{"formula": "trigonal CsIrTe2", "sg": "P-3m1", "xc": "DFT-HSE06", "volume per atom [Å³ per atom]": 30.9}